Simulation summary

crystal  system  method  remark  mean ICOHP for I-Ir pairs where the added I binds to 2 Ir [eV]  ICOBI-derived mean bond order of I–Ir bonds formed by added I having 2 Ir in the first coordination shell
initially unpassivated iridium (100) surface with iodine adsorbed to an areal density of 6.8 atoms/nm²  1.18 nm² cell  r2SCAN+rVV10  from a provisional projection  -2.17  0.39